Computed values

RPBE gives N diffusion along the coincidence interface of Ir(111) with N-terminated WC-type TaN(0001) (near-coincidence 16:13 cell, rotated through 13.9°, TaN layer under 2.7% and 2.7% in-plane strain) (remark: the same calculation in r2SCAN missed its lab check; an idealized interface) a relative energy of substitutional N, referenced to the most stable N state there of 0.15 eV.
RPBE predicts that N diffusing along the Σ11 (113)[1-10] STGB of fcc Cu (remark: the same calculation in r2SCAN missed its lab check) has a relative energy of substitutional N, referenced to the most stable N state there of 0.63 eV and an excess energy of N on an interstitial site over the most favorable N configuration there of 0.00 eV.